| crystal | symmetry | system | theory | remark | ΔEB(Cd 3d) relative to the perfect crystal [eV] |
|---|---|---|---|---|---|
| zinc-blende CdTe | F-43m | F on Te's site next to a vacancy of Cd, charge +1, atom: Cd with 1 F at 2.20 Å and 3 Te at 2.80 to 2.92 Å, 2.2 Å from the defect | HSE06 ΔSCF on r2SCAN geometries | such values missed their lab check, which had only other elements | 0.27 |